First-principles data

- elemental silicon, H_i–Au_Si center, charge +1, spin 1/2, about C1 symmetry, nucleus: Si with 3 Si at 2.33 to 2.36 Å and 1 Au at 2.49 Å, with the most spin: DD-PBE0 on HSE06 geometries net spin on the atom (in its Voronoi cell) 0.223 electrons
- CuAu-I ordered InGaAs2, H_i–Si_Ga center, In and Ga in alternate (001) planes (the real alloy is mostly random), charge 0, Cs symmetry, local vibrational mode: the 3rd highest of 5, a bend or wag of H across its bond to Si: PBEsol at r²SCAN's lattice harmonic wavenumber (64-site cell, one k-point) 749 cm-1